Calculated properties

At the LDA (VWN) level, Ti4AlAg3 in #139 (remark: doubtful: it includes the strain energy of another functional's geometry) shows an E_mix (ref. TiAl and TiAg, both P4/mmm) of -2.008 meV/atom.
According to RPA@r2SCAN, Ti2AlAg in #123 has an E_mix (ref. TiAl and TiAg, both P4/mmm) of 2.579 meV/atom.